Computed values

With r2SCAN+rVV10, we obtain for the reaction OctSH → C8H17S* + H* (by S-H scission, opening one of the surface's Si-O bonds; OctSH = 1-octanethiol) on methyl-terminated amorphous SiO<sub>2</sub> with residual OH (2.8 Si-CH<sub>3</sub> and 1.4 OH per nm²), a model of SiOCH (2.90 nm² cell) (remark: one patch of a glass that a learned potential made; the slab may have a lower form) a d<sub>TS</sub>(H–O) of the bond formed in the reaction of 1.23 angstrom, a d<sub>TS</sub>(S–Si) of the bond formed in the reaction of 2.35 angstrom, a S–H separation at the saddle point for the bond that breaks of 1.61 angstrom, an O–Si separation at the saddle point for the bond that breaks of 1.84 angstrom and a lower limit of the transition-state imaginary frequency of 934 cm^-1.